Relaxed structures from a DFT study of WCl5 adsorbed on Si(111), with one CH3 on each top Si atom

They can include metastable forms and reference structures, such as a clean host or a free molecule. Learned potentials proposed many of the starting structures, and made any amorphous part.

A slab (C9Cl5H36Si54W, net moment 1 μB), relaxed in r2SCAN+rVV10 with the first 27 atoms held:
105
Lattice="11.531 0 0 -5.7655 9.9862 0 0 0 32" pbc="T T F"
H 1.919 1.111 5
H 5.762 1.111 5
H 9.606 1.111 5
H -0.003 4.44 5
H 3.841 4.44 5
H 7.684 4.44 5
H -1.925 7.769 5
H 1.919 7.769 5
H 5.762 7.769 5
Si 1.922 1.11 6.495
Si 5.766 1.11 6.495
Si 9.609 1.11 6.495
Si 0 4.438 6.495
Si 3.844 4.438 6.495
Si 7.687 4.438 6.495
Si -1.922 7.767 6.495
Si 1.922 7.767 6.495
Si 5.766 7.767 6.495
Si 0 0 7.28
Si 3.844 0 7.28
Si 7.687 0 7.28
Si -1.922 3.329 7.28
Si 1.922 3.329 7.28
Si 5.766 3.329 7.28
Si -3.844 6.657 7.28
Si 0 6.657 7.28
Si 3.844 6.657 7.28
Si -1.92 3.329 9.627
Si 1.924 3.328 9.627
Si 5.768 3.329 9.627
Si -3.842 6.656 9.627
Si 0.002 6.655 9.628
Si 3.846 6.655 9.628
Si -5.764 9.985 9.628
Si -1.919 9.984 9.628
Si 1.924 9.984 9.629
Si -0.001 2.22 10.417
Si 3.844 2.22 10.417
Si 7.687 2.22 10.417
Si -1.923 5.549 10.421
Si 1.921 5.548 10.42
Si 5.766 5.549 10.421
Si -3.844 8.876 10.419
Si 0 8.875 10.42
Si 3.843 8.876 10.421
Si 0.004 2.217 12.764
Si 3.849 2.218 12.764
Si 7.692 2.218 12.764
Si -1.918 5.545 12.77
Si 1.925 5.543 12.767
Si 5.768 5.546 12.769
Si -3.84 8.871 12.767
Si 0.005 8.871 12.768
Si 3.846 8.871 12.769
Si 1.924 1.107 13.554
Si 5.768 1.107 13.558
Si 9.61 1.108 13.559
Si 0 4.437 13.567
Si 3.844 4.437 13.566
Si 7.687 4.438 13.567
Si -1.921 7.766 13.57
Si 1.923 7.762 13.57
Si 5.766 7.767 13.57
C 1.918 1.117 15.45
C 5.768 1.103 15.457
C 9.608 1.119 15.458
C 0.002 4.444 15.465
C 3.848 4.438 15.463
C 7.687 4.437 15.468
C -1.924 7.77 15.471
C 1.924 7.759 15.472
C 5.766 7.77 15.471
H 0.909 0.975 15.84
H 4.757 0.974 15.845
H 2.29 2.069 15.833
H 10.007 2.061 15.839
H 2.549 0.326 15.861
H 6.381 0.29 15.85
H 10.223 0.314 15.862
H 8.598 0.999 15.853
H 6.158 2.041 15.856
H 0.607 3.631 15.867
H 4.449 3.617 15.857
H 8.294 3.62 15.861
H -1.007 4.329 15.864
H 2.841 4.327 15.868
H 6.675 4.321 15.86
H 0.409 5.376 15.858
H 4.258 5.368 15.859
H 8.092 5.371 15.86
H 2.51 6.927 15.866
H 6.369 6.95 15.865
H -1.322 6.951 15.867
H -2.937 7.66 15.863
H 0.911 7.665 15.865
H 4.754 7.656 15.863
H -1.517 8.703 15.864
H 2.35 8.684 15.865
H 6.173 8.702 15.866
Cl -0.079 2.029 18.412
Cl 3.922 2.04 18.412
Cl 1.913 4.505 18.726
W 1.92 2.278 19.441
Cl -3.839 9.974 19.82
Cl 1.92 2.809 21.591

A slab (C9Cl5H36Si54W, net moment 1 μB), relaxed in r2SCAN+rVV10 with the first 27 atoms held:
105
Lattice="11.531 0 0 -5.7655 9.9862 0 0 0 32" pbc="T T F"
H 1.919 1.111 5
H 5.762 1.111 5
H 9.606 1.111 5
H -0.003 4.44 5
H 3.841 4.44 5
H 7.684 4.44 5
H -1.925 7.769 5
H 1.919 7.769 5
H 5.762 7.769 5
Si 1.922 1.11 6.495
Si 5.766 1.11 6.495
Si 9.609 1.11 6.495
Si 0 4.438 6.495
Si 3.844 4.438 6.495
Si 7.687 4.438 6.495
Si -1.922 7.767 6.495
Si 1.922 7.767 6.495
Si 5.766 7.767 6.495
Si 0 0 7.28
Si 3.844 0 7.28
Si 7.687 0 7.28
Si -1.922 3.329 7.28
Si 1.922 3.329 7.28
Si 5.766 3.329 7.28
Si -3.844 6.657 7.28
Si 0 6.657 7.28
Si 3.844 6.657 7.28
Si 0.003 0 9.627
Si 3.845 0.001 9.627
Si 7.689 -0.001 9.627
Si -1.92 3.327 9.629
Si 1.923 3.327 9.628
Si 5.768 3.327 9.629
Si -3.842 6.656 9.629
Si 0.002 6.656 9.628
Si 3.846 6.656 9.628
Si -0.001 2.22 10.423
Si 3.843 2.22 10.423
Si 7.687 2.219 10.422
Si -1.922 5.548 10.421
Si 1.921 5.546 10.418
Si 5.765 5.547 10.42
Si -3.844 8.878 10.418
Si -0.002 8.878 10.416
Si 3.845 8.878 10.415
Si 0.002 2.218 12.772
Si 3.847 2.22 12.773
Si 7.691 2.215 12.771
Si -1.917 5.543 12.769
Si 1.925 5.543 12.765
Si 5.768 5.543 12.768
Si -3.838 8.876 12.764
Si 0.003 8.875 12.761
Si 3.85 8.875 12.761
Si 1.924 7.767 13.547
Si 1.922 1.109 13.567
Si 5.765 1.108 13.568
Si 9.609 1.106 13.57
Si 0.001 4.439 13.572
Si 3.843 4.441 13.574
Si 7.688 4.437 13.567
Si -1.92 7.765 13.561
Si 5.769 7.766 13.557
C 1.925 7.774 15.439
C 1.921 1.109 15.469
C 5.767 1.106 15.469
C 9.609 1.1 15.472
C 0.001 4.442 15.472
C 3.838 4.446 15.474
C 7.689 4.438 15.468
C -1.919 7.776 15.46
C 5.769 7.763 15.455
H 2.555 6.983 15.846
H 6.383 6.951 15.849
H 0.92 7.626 15.838
H 4.758 7.632 15.844
H -1.522 8.718 15.841
H 2.298 8.725 15.825
H 2.528 0.292 15.862
H 6.365 0.283 15.863
H 10.201 0.271 15.864
H 0.909 0.992 15.861
H 4.756 0.998 15.864
H 8.596 0.997 15.867
H 2.324 2.044 15.861
H 6.181 2.037 15.863
H 10.028 2.026 15.868
H 0.602 3.621 15.867
H 4.436 3.623 15.871
H 8.288 3.614 15.861
H -1.011 4.332 15.864
H 2.825 4.344 15.869
H 6.677 4.333 15.862
H 0.413 5.37 15.872
H 4.247 5.377 15.87
H 8.106 5.367 15.859
H -1.3 6.973 15.864
H -2.928 7.653 15.857
H 6.159 8.701 15.853
Cl 3.892 8.343 18.492
Cl -0.013 8.643 18.476
Cl 1.744 5.954 18.588
W 1.905 8.093 19.534
Cl 7.836 0.3 20.271
Cl 1.835 7.281 21.599

A slab (C9Cl5H36Si54W, net moment 1 μB), relaxed in r2SCAN+rVV10 with the first 27 atoms held:
105
Lattice="11.531 0 0 -5.7655 9.9862 0 0 0 32" pbc="T T F"
H 1.919 1.111 5
H 5.762 1.111 5
H 9.606 1.111 5
H -0.003 4.44 5
H 3.841 4.44 5
H 7.684 4.44 5
H -1.925 7.769 5
H 1.919 7.769 5
H 5.762 7.769 5
Si 1.922 1.11 6.495
Si 5.766 1.11 6.495
Si 9.609 1.11 6.495
Si 0 4.438 6.495
Si 3.844 4.438 6.495
Si 7.687 4.438 6.495
Si -1.922 7.767 6.495
Si 1.922 7.767 6.495
Si 5.766 7.767 6.495
Si 0 0 7.28
Si 3.844 0 7.28
Si 7.687 0 7.28
Si -1.922 3.329 7.28
Si 1.922 3.329 7.28
Si 5.766 3.329 7.28
Si -3.844 6.657 7.28
Si 0 6.657 7.28
Si 3.844 6.657 7.28
Si -1.92 3.327 9.629
Si 1.924 3.328 9.629
Si 5.768 3.327 9.629
Si -3.842 6.658 9.627
Si 0.002 6.658 9.627
Si 3.846 6.656 9.627
Si -5.763 9.985 9.628
Si -1.92 9.984 9.628
Si 1.924 9.984 9.628
Si 0 2.218 10.421
Si 3.843 2.218 10.419
Si 7.687 2.218 10.42
Si -1.922 5.549 10.416
Si 1.921 5.549 10.418
Si 5.766 5.549 10.418
Si -3.844 8.878 10.422
Si -0.001 8.877 10.423
Si 3.843 8.877 10.42
Si 0.004 2.213 12.769
Si 3.848 2.213 12.767
Si 7.692 2.213 12.768
Si -1.917 5.547 12.762
Si 1.926 5.546 12.764
Si 5.772 5.546 12.764
Si -3.841 8.875 12.771
Si 0.004 8.875 12.772
Si 3.847 8.872 12.768
Si 1.923 1.11 13.572
Si 5.766 1.109 13.572
Si 9.61 1.105 13.57
Si 0 4.436 13.557
Si 3.846 4.436 13.553
Si 7.692 4.436 13.556
Si -1.922 7.766 13.567
Si 1.923 7.766 13.569
Si 5.765 7.766 13.568
C 3.841 4.445 15.45
C 1.922 1.113 15.473
C 5.763 1.114 15.474
C 9.612 1.104 15.471
C -0.005 4.45 15.456
C 7.692 4.43 15.454
C -1.923 7.765 15.469
C 1.927 7.772 15.468
C 5.768 7.766 15.466
H 8.309 3.619 15.847
H -1.016 4.327 15.849
H 2.833 4.302 15.84
H 6.682 4.296 15.843
H 0.39 5.393 15.835
H 4.212 5.399 15.829
H 2.523 0.293 15.868
H 6.363 0.293 15.87
H 10.2 0.274 15.866
H 0.909 1.001 15.864
H 4.75 1.007 15.866
H 8.598 1.008 15.864
H 2.33 2.045 15.87
H 6.172 2.046 15.867
H 10.036 2.03 15.863
H 0.613 3.648 15.864
H 4.473 3.656 15.862
H 8.079 5.369 15.854
H -1.314 6.949 15.862
H 6.366 6.943 15.861
H 2.53 6.956 15.869
H -2.935 7.647 15.861
H 0.918 7.66 15.868
H 4.76 7.659 15.872
H -1.52 8.7 15.86
H 2.338 8.704 15.861
H 6.183 8.695 15.861
Cl 1.815 5.353 18.387
Cl 5.879 5.364 18.391
Cl 3.838 7.757 18.88
Cl 3.851 3.153 19.441
W 3.845 5.477 19.385
Cl 3.843 5.751 21.578

A slab (C9Cl5H36Si54W, net moment 1 μB), relaxed in r2SCAN+rVV10 with the first 27 atoms held:
105
Lattice="11.531 0 0 -5.7655 9.9862 0 0 0 32" pbc="T T F"
H 1.919 1.111 5
H 5.762 1.111 5
H 9.606 1.111 5
H -0.003 4.44 5
H 3.841 4.44 5
H 7.684 4.44 5
H -1.925 7.769 5
H 1.919 7.769 5
H 5.762 7.769 5
Si 1.922 1.11 6.495
Si 5.766 1.11 6.495
Si 9.609 1.11 6.495
Si 0 4.438 6.495
Si 3.844 4.438 6.495
Si 7.687 4.438 6.495
Si -1.922 7.767 6.495
Si 1.922 7.767 6.495
Si 5.766 7.767 6.495
Si 0 0 7.28
Si 3.844 0 7.28
Si 7.687 0 7.28
Si -1.922 3.329 7.28
Si 1.922 3.329 7.28
Si 5.766 3.329 7.28
Si -3.844 6.657 7.28
Si 0 6.657 7.28
Si 3.844 6.657 7.28
Si 0.005 0.001 9.627
Si 3.841 0.003 9.628
Si 7.69 0.003 9.628
Si -1.921 3.329 9.629
Si 1.921 3.324 9.628
Si 5.767 3.328 9.63
Si -3.843 6.657 9.629
Si -0.002 6.657 9.628
Si 3.847 6.654 9.628
Si -0.002 2.218 10.422
Si 3.844 2.22 10.421
Si 7.688 2.221 10.421
Si -1.923 5.548 10.418
Si 1.92 5.546 10.407
Si 5.768 5.546 10.421
Si -3.844 8.876 10.42
Si 0 8.88 10.406
Si 3.847 8.876 10.408
Si 0 2.217 12.772
Si 3.844 2.218 12.772
Si 7.69 2.22 12.772
Si -1.921 5.544 12.767
Si 1.922 5.518 12.756
Si 5.771 5.545 12.771
Si -3.844 8.876 12.77
Si -0.023 8.89 12.755
Si 3.87 8.888 12.758
Si 1.923 7.766 13.441
Si 1.921 1.109 13.567
Si 5.768 1.116 13.57
Si 9.607 1.111 13.573
Si -0.006 4.434 13.57
Si 3.85 4.438 13.566
Si 7.691 4.438 13.57
Si -1.925 7.761 13.56
Si 5.772 7.76 13.573
C 1.919 1.111 15.471
C 5.771 1.117 15.471
C 9.601 1.066 15.471
C -0.011 4.436 15.467
C 7.698 4.44 15.474
C 3.807 4.461 15.462
C -1.877 7.794 15.455
C 5.781 7.757 15.474
Cl 1.93 7.768 15.569
H 10.264 0.282 15.84
H 8.6 0.847 15.846
H 2.799 4.249 15.819
H 4.085 5.444 15.845
H -1.156 7.07 15.839
H -1.57 8.781 15.803
H 2.508 0.281 15.864
H 6.365 0.286 15.855
H 0.904 1.014 15.859
H 4.758 1.021 15.866
H 2.34 2.038 15.862
H 6.195 2.046 15.857
H 9.93 2.017 15.893
H 0.585 3.614 15.867
H 8.267 3.594 15.864
H 4.483 3.717 15.888
H -1.025 4.334 15.857
H 6.683 4.372 15.869
H 0.402 5.368 15.858
H 8.151 5.352 15.866
H 6.386 6.934 15.856
H -2.851 7.569 15.892
H 4.769 7.647 15.867
H 6.197 8.687 15.864
H -0.267 8.501 17.748
H 1.261 9.236 18.378
Cl 2.07 5.39 18.478
C 0.38 8.641 18.613
Cl -1.102 5.966 18.657
H -0.191 9.168 19.396
W 0.817 6.873 19.612
Cl 2.738 7.901 20.388
Cl -0.055 6.745 21.666

A slab (C9Cl5H36Si54W, net moment 1 μB), relaxed in r2SCAN+rVV10 with the first 27 atoms held:
105
Lattice="11.531 0 0 -5.7655 9.9862 0 0 0 32" pbc="T T F"
H 1.919 1.111 5
H 5.762 1.111 5
H 9.606 1.111 5
H -0.003 4.44 5
H 3.841 4.44 5
H 7.684 4.44 5
H -1.925 7.769 5
H 1.919 7.769 5
H 5.762 7.769 5
Si 1.922 1.11 6.495
Si 5.766 1.11 6.495
Si 9.609 1.11 6.495
Si 0 4.438 6.495
Si 3.844 4.438 6.495
Si 7.687 4.438 6.495
Si -1.922 7.767 6.495
Si 1.922 7.767 6.495
Si 5.766 7.767 6.495
Si 0 0 7.28
Si 3.844 0 7.28
Si 7.687 0 7.28
Si -1.922 3.329 7.28
Si 1.922 3.329 7.28
Si 5.766 3.329 7.28
Si -3.844 6.657 7.28
Si 0 6.657 7.28
Si 3.844 6.657 7.28
Si 3.846 -0.001 9.628
Si -1.919 3.327 9.627
Si 1.924 3.328 9.628
Si 5.768 3.328 9.629
Si -3.842 6.656 9.628
Si 0.002 6.656 9.628
Si 3.846 6.657 9.628
Si -5.763 9.985 9.627
Si 1.925 9.985 9.628
Si 0 2.218 10.419
Si 3.843 2.22 10.421
Si 7.688 2.219 10.419
Si -1.922 5.548 10.418
Si 1.922 5.548 10.419
Si 5.764 5.548 10.421
Si -3.844 8.877 10.419
Si 0 8.877 10.418
Si 3.845 8.877 10.42
Si 0.005 2.216 12.767
Si 3.846 2.219 12.77
Si 7.691 2.216 12.767
Si -1.918 5.543 12.764
Si 1.925 5.546 12.766
Si 5.767 5.545 12.77
Si -3.841 8.874 12.767
Si 0.005 8.874 12.764
Si 3.848 8.874 12.767
Si 1.923 1.108 13.568
Si 5.766 1.109 13.562
Si 9.611 1.109 13.566
Si 0.002 4.437 13.562
Si 3.841 4.439 13.571
Si 7.688 4.437 13.562
Si -1.921 7.765 13.557
Si 1.924 7.767 13.564
Si 5.767 7.766 13.568
C 1.927 1.11 15.47
C 5.777 1.105 15.462
C 9.613 1.111 15.467
C 0 4.433 15.459
C 3.84 4.443 15.473
C 7.689 4.441 15.462
C -1.909 7.767 15.454
C 1.931 7.765 15.46
C 5.773 7.769 15.47
H 6.39 0.288 15.845
H 8.092 5.378 15.85
H -1.276 6.965 15.838
H -1.522 8.71 15.842
H 2.531 0.291 15.864
H 10.218 0.292 15.859
H 0.916 0.998 15.864
H 4.77 0.98 15.865
H 8.602 0.996 15.861
H 2.334 2.044 15.859
H 6.18 2.04 15.855
H 10.021 2.045 15.858
H 0.606 3.617 15.856
H 4.429 3.614 15.867
H 8.301 3.629 15.859
H -1.01 4.317 15.852
H 6.679 4.324 15.858
H 2.827 4.352 15.869
H 0.402 5.363 15.864
H 4.264 5.369 15.863
H 2.538 6.949 15.856
H 6.378 6.951 15.863
H -2.911 7.623 15.863
H 0.925 7.643 15.864
H 4.763 7.657 15.867
H 2.332 8.699 15.857
H 6.184 8.702 15.859
Cl -1.975 5.536 18.456
Cl -0.045 8.964 18.45
Cl 1.195 6.01 18.632
W -0.699 7.077 19.505
Cl -2.642 8.171 20.147
Cl -0.055 6.722 21.599
